First-principles data

defect chalcopyrite CdAl2Te4 by HSE06 -> computed band gap 2.58 eV
Ge2Te3 in R-3m, no. 166 by r²SCAN -> computed band gap 0.00 eV